First-principles data

Q: What does GGA-PBEsol give for wurtzite SiGe [P63mc, No. 186]?
A: The mean atomic volume is 21.4 A^3/atom.

Task: estimate the GGA-PBE result for Sc3GaN4 [R-3m, No. 166].
Answer: theoretical band-gap energy 0.55 eV

Task: estimate the PET-OMat-S (machine-learned potential) result for MnHgSSe [R3m, No. 160] (remark: not the ground state).
Answer: mean atomic volume 26.3 A^3/atom

Q: What does GGA-PBE give for Zn2SeTe [Pm] (-2.25% biaxial strain in the (001) plane)?
A: The hole effective mass mh* harmonically averaged over directions is 0.230 m₀.

Task: estimate the rev-vdW-DF2 result for Cd2ZnO3 [P4mm, No. 99].
Answer: crystal density 7.243 g cm⁻³, average nearest-neighbor distance 2.153 Å, unit cell dimension a 4.061 Å, cell parameter along the c axis 9.403 Å and mean distance between the cadmium site and the 4 closest atoms 2.327 Å

Task: estimate the HSEsol result for HgSc2S4 [P-42m, No. 111] (at the lattice parameters of HgGa2S4).
Answer: theoretical band-gap energy 1.94 eV

Q: What does PET-MAD-S 1.6 (machine-learned potential) give for GeSi4C5 [P3m1] (on the lattice of SnSi4C5)?
A: The second-order elastic constant C44 is 139.0 GPa.

Task: estimate the GGA-PBE result for Mg2SnSiN4 [I-4] (-1.6% uniaxial strain along [001]).
Answer: mean atomic volume 12.4 A^3/atom

Q: What does r2SCAN+D3(BJ) give for La3Ti3Al2C2 [P4mm]?
A: The mean atomic volume is 19.8 A^3/atom.

Task: estimate the revPBE result for Al2PAs [R3m, No. 160].
Answer: hole effective mass mh* harmonically averaged over directions 0.285 m₀

Task: estimate the TPSS result for Pb2TiMnO6 [Fm-3m] (remark: not the ground state).
Answer: highest spin magnetic moment among all atomic sites 2.546 μB

Task: estimate the r²SCAN result for ZrTaW2Si8 [C222, No. 21] (uniaxial strain ∥ [100]: -3%, transverse dimensions constant) (remark: doubtful: it includes the strain energy of another functional's geometry).
Answer: E_strained − E_unstrained 17.10 meV atom⁻¹